Simulation summary

r²SCAN predicts that Au<sub>2</sub>Ni<sub>3</sub>Y (space group P6/mmm, hexagonal) has a D(E) averaged from about 0.2 eV below to about 0.2 eV above E<sub>F</sub> of 0.871 states/eV per atom. LDA predicts that LaHgSi (space group P63/mmc) has a D(E) averaged from about 0.2 eV below to about 0.2 eV above E<sub>F</sub> of 0.667 states/eV per atom. HSE12+SOC gives TiVGe (space group I4/mmm) a D(E) averaged from about 0.2 eV below to about 0.2 eV above E<sub>F</sub> of 0.394 states/eV per atom. r²SCAN predicts that FeMn (space group Pm-3m) (remark: doubtful) has a D(E) averaged from about 0.2 eV below to about 0.2 eV above E<sub>F</sub> of 0.829 states/eV per atom, a spin polarization near the Fermi level of 92.27 % and a largest local magnetic moment (spin contribution) of 3.267 Bohr magnetons. r²SCAN predicts that CuF<sub>6</sub>Te (space group Fm-3m, cubic) has a D(E) averaged from about 0.2 eV below to about 0.2 eV above E<sub>F</sub> of 0.194 states/eV per atom. PBEsol predicts that CaCuSr<sub>2</sub> (space group P4mm, tetragonal) (on the lattice of Sr2CaAu) (remark: doubtful) has a D(E) averaged from about 0.2 eV below to about 0.2 eV above E<sub>F</sub> of 0.976 states/eV per atom and an average Fermi velocity of 2.955 10⁵ m/s. r²SCAN-L predicts that Sc<sub>4</sub>Se<sub>3</sub>Si (space group I4/mmm, tetragonal) has a D(E) averaged from about 0.2 eV below to about 0.2 eV above E<sub>F</sub> of 0.435 states/eV per atom. r²SCAN gives AuCu<sub>3</sub>Zn<sub>4</sub> (space group P4/mmm, tetragonal) a D(E) averaged from about 0.2 eV below to about 0.2 eV above E<sub>F</sub> of 0.240 states/eV per atom. optB88-vdW gives GeSi<sub>2</sub>Sn<sub>2</sub> (space group R3m, rhombohedral) (-2.4% uniaxial strain along [0001], other dimensions held) a D(E) averaged from about 0.2 eV below to about 0.2 eV above E<sub>F</sub> of 0.037 states/eV per atom, a strain energy E<sub>s</sub> of 5.965 meV/atom and an applied uniaxial stress (σ > 0 for tension) of -2.962 GPa. r²SCAN gives La2AlSi2 (space group Immm) a D(E) averaged from about 0.2 eV below to about 0.2 eV above E<sub>F</sub> of 0.653 states/eV per atom, a ħω_p (directional average) of 3.562 eV and a mean ρ<sub>0</sub> × λ over crystal directions of 17.72 10⁻¹⁶ Ω m². r²SCAN+SOC predicts that Sc3Pt2Zn (space group P4/mmm) (remark: doubtful) has a D(E) averaged from about 0.2 eV below to about 0.2 eV above E<sub>F</sub> of 0.460 states/eV per atom. PBEsol gives ordered In0.5Ga0.25Al0.25Sb (space group P3m1) a D(E) averaged from about 0.2 eV below to about 0.2 eV above E<sub>F</sub> of 0.033 states/eV per atom, a shear modulus (VRH average) of 23.79 GPa, a Hill-averaged Young's modulus of 61.04 GPa, a stiffness matrix element C11 of 80.43 GPa, a stiffness matrix element C12 of 33.21 GPa and a stiffness matrix element C13 of 24.23 GPa. LDA gives Al<sub>3</sub>CoIr<sub>2</sub> (space group P-3m1, trigonal) a D(E) averaged from about 0.2 eV below to about 0.2 eV above E<sub>F</sub> of 0.461 states/eV per atom. LDA gives CuPd<sub>2</sub>Sc (space group P4/mmm, tetragonal) a D(E) averaged from about 0.2 eV below to about 0.2 eV above E<sub>F</sub> of 0.378 states/eV per atom and an average Fermi velocity of 2.416 10⁵ m/s. LDA gives IrRh<sub>2</sub> (space group P-3m1, trigonal) a D(E) averaged from about 0.2 eV below to about 0.2 eV above E<sub>F</sub> of 1.117 states/eV per atom and an average Fermi velocity of 5.601 10⁵ m/s. LDA predicts that VPd (space group Pmma) (+1.5% uniaxial strain along [100], other dimensions held) has a D(E) averaged from about 0.2 eV below to about 0.2 eV above E<sub>F</sub> of 1.266 states/eV per atom and an average Fermi velocity of 2.695 10⁵ m/s. PBEsol predicts that MoPd<sub>3</sub> (space group P6<sub>3</sub>/mmc, hexagonal) has a D(E) averaged from about 0.2 eV below to about 0.2 eV above E<sub>F</sub> of 0.895 states/eV per atom, a shear modulus (VRH average) of 94.38 GPa, a Hill-averaged Young's modulus of 250.1 GPa, a stiffness matrix element C11 of 386.3 GPa, a stiffness matrix element C12 of 185.0 GPa and a stiffness matrix element C13 of 146.0 GPa. OFR2 predicts that C<sub>4</sub>SiTa<sub>2</sub>W (space group P3m1, trigonal) (-0.8% biaxial strain in the (0001) plane) has a D(E) averaged from about 0.2 eV below to about 0.2 eV above E<sub>F</sub> of 0.485 states/eV per atom, a strain energy E<sub>s</sub> of 1.795 meV/atom and a mean in-plane normal stress in the tension-positive convention of -2.630 GPa. rMS-RPBEl gives MoTiZn<sub>4</sub> (space group F-43m, cubic) a D(E) averaged from about 0.2 eV below to about 0.2 eV above E<sub>F</sub> of 0.485 states/eV per atom. PBEsol gives Ge<sub>3</sub>NiSe<sub>2</sub>Te<sub>2</sub> (space group Cm, monoclinic) (on the lattice of SnGe3Se2Te2) a D(E) averaged from about 0.2 eV below to about 0.2 eV above E<sub>F</sub> of 0.651 states/eV per atom. HSE06 predicts that Ag<sub>3</sub>Mg<sub>2</sub>Nb (space group P4/mmm, tetragonal) (on the lattice of Mg2NbPd3) has a D(E) averaged from about 0.2 eV below to about 0.2 eV above E<sub>F</sub> of 0.336 states/eV per atom. r²SCAN+SOC predicts that TaW2Mo (space group Pm) has a D(E) averaged from about 0.2 eV below to about 0.2 eV above E<sub>F</sub> of 0.356 states/eV per atom and an average Fermi velocity of 7.289 10⁵ m/s. HSE06 gives MgLu2Zn (space group P4/mmm) (on the lattice of MgLa2Zn) a D(E) averaged from about 0.2 eV below to about 0.2 eV above E<sub>F</sub> of 0.620 states/eV per atom and an average Fermi velocity of 5.533 10⁵ m/s. BLYP predicts that CuIrMo<sub>6</sub> (space group Pm-3, cubic) has a D(E) averaged from about 0.2 eV below to about 0.2 eV above E<sub>F</sub> of 1.043 states/eV per atom.